DFT results

Crystal; System; Theory; Remark; Lowest unoccupied level of the slab (after the step, with any gaseous product gone, relative to vacuum) [eV]
SiO2(101) (α-cristobalite, 4.9 single silanols/nm²); "reaction O-Sn(OMe)3* + H2O → O-Sn(OH)(OMe)2* + MeOH (co-reactant's ligand exchange; following O-H* + Sn(OMe)4 → O-Sn(OMe)3* + MeOH; the grafted Sn is bonded to one O and one OH of the surface), calculated in a cell of 1.63 square nanometers"; HSE06-D3(BJ)//r²SCAN+rVV10; -; -2.47
Ge(111) with a single hydrogen atom chemisorbed on each first-layer germanium atom; etch step (*Ge)SiHCl2 + H2O(g) → *GeH + SiHCl2(OH)(g) (H2O breaking the last Si-Ge back bond), computational cell spanning 1.25 nm² in the surface plane; r²SCAN+rVV10; its k-points omit Γ, so the gap may be too wide; -3.20
Si0.5Ge0.5(100), with OH on each dimer's Si and H on its Ge, on alternate sides of the row; etch step (*Ge)2(*GeH)Si(OH) + H2O(g) + H2O(g) → (*Ge)(*GeH)Si(OH)2 + *GeH + H2O(g) (H2O breaking the Si-Ge back bond, with a second H2O as the proton's relay), at the Si that starts bonded to O at 1.66, Ge at 2.39, Ge at 2.39 and Ge at 2.46 Å, whose 2.39 Å bond breaks, 1.22 nm² cell; r²SCAN+rVV10; "its k-points omit Γ, so the gap may be too wide; one random arrangement of the alloy"; -3.01
hydroxylated α-Al2O3 (0001) with terminal and bridging OH densities of 5.1 and 5.1 nm⁻² respectively; "reaction O-H* + Si2Cl6 → O-Si(SiCl3)Cl2* + HCl (first ligand exchange; SiCl3 = trichlorosilyl), calculated in a cell of 1.37 square nanometers"; HSE06-D3(BJ)//r²SCAN+rVV10; -; -1.92